Calculated properties

compound	symmetry	functional	K_0 [GPa]
ordered PbGe0.5Sn0.5	P3m1	PET-OMat-S (machine-learned potential)	30